Simulation summary

At the DFT (PBEsol) level, Mo4IrRhCo2 (P4/mmm) (1 + 1 superlattice) shows a bulk modulus B of 298 GPa.
According to SevenNet-0 (machine-learned potential), Pd2Pt2NiCu3 (P4/mmm) (2 + 2 superlattice) has an elastic stiffness c44 of 71.42 GPa, a Poisson's ratio νH in the Hill approximation of 0.373, a polycrystalline longitudinal sound velocity of 4.499 km/s, a transverse elastic wave velocity in the polycrystal of 2.026 km/s and a Debye temperature (elastic) of 283.9 K.
At the r2SCAN meta-GGA level, Sr2Y2O4IBr (P4mm) (1 + 1 superlattice) shows a V/N of 22.0 Å3/atom.
At the DFT-LDA level, RbF (Cmcm) shows a theoretical bandgap energy of 6.04 eV. In the lab, RbF (NaCl structure, Fm-3m) shows a band gap of 10.3 eV.
According to BEEF-vdW, TiNbPt2Si2 (Pmc2_1) (1 + 1 superlattice) (remark: doubtful: it includes the strain energy of another functional's geometry) has an enthalpy of formation of -0.86 eV/atom.
At the DFT (PBEsol) level, Y3AsTe2 (P-3m1) shows an enthalpy of formation of -1.49 eV/atom.
At the DFT (PBEsol) level, BaNiRuGe2 (I-4m2) shows a V/N of 20.1 Å3/atom.
At the PET-OMat-S (machine-learned potential) level, TaIr2Co (Ama2) shows a V/N of 14.2 Å3/atom.